| compound | system | functional | remark | work function difference (coated minus uncoated) [eV] |
|---|---|---|---|---|
| bare Au(111) substrate | ordered monolayer of the carboxylic acid C7HF5O2 (R-COOH → RCOO* + ½ H2, R = pentafluorophenyl), 2.75 molecules per nm², 1 per cell | BEEF-vdW on rev-vdW-DF2 geometries | this kind of calculation missed its lab check; such changes were mostly too negative; without the herringbone reconstruction | 0.76 |